Computed values

Task: estimate the MACE-MPA-0+D3(BJ) (machine-learned potential) result for InGaSeTe (P-6m2, hexagonal) (remark: without LO-TO splitting).
Answer: highest zone-center phonon 259 cm⁻¹